Relaxed structures from a DFT study of a free-standing 0.68 nm thick (111) film of Pt (Fm-3m); 3 atomic layers, with 7.5 O atoms/nm² adsorbed in an ordered layer on the top face

They can include metastable forms, forms that only their symmetry keeps from distorting, and reference structures, such as a clean host or a free molecule. Many lattices were held, and may come from another functional.

A film (1 O and 6 Pt atoms), relaxed in PBEsol:
7
Lattice="4.1548 2.3988 0 -1.3849 2.3988 0 0 0 19.5" pbc="T T F"
Pt -0.361 1.395 7.468
Pt 2.443 1.415 7.495
Pt 1.119 0.65 9.705
Pt 2.459 3.023 9.838
Pt 4.106 2.375 11.937
Pt 1.541 2.493 12.504
O 1.191 0.692 13.326

A film (1 O and 6 Pt atoms), relaxed in PBEsol:
7
Lattice="4.1548 2.3988 0 -1.3849 2.3988 0 0 0 19.5" pbc="T T F"
Pt 0.037 1.627 7.442
Pt 2.772 1.606 7.432
Pt 2.769 3.202 9.663
Pt 1.389 0.806 9.787
Pt 0.022 0.015 11.943
Pt 1.318 2.363 12.039
O 2.806 1.623 13.181
